[r2SCAN] InTi5Sb2 (I4/mcm): Ti 3d partial density of states at the Fermi level per eV per Ti atom = 1.00, In 5s partial density of states at the Fermi level per eV per In atom = 0.003, In 5p partial density of states at the Fermi level per eV per In atom = 0.11, Sb 5s partial density of states at the Fermi level per eV per Sb atom = 0.006, Sb 5p partial density of states at the Fermi level per eV per Sb atom = 0.044
[r2SCAN] K2HfAs2O8 (P-3): d_NN(As–O) = 1.66 Å, d_NN(Hf–O) = 2.07 Å, d_NN(K–O) = 2.60 Å
[HSE06] SnLiKS2 (C2/m): theoretical band gap = 2.43 eV
[r²SCAN+rVV10] InSn2Se4 (I-42d): total DOS at the Fermi energy calculated with SOC = 0.25 per eV per atom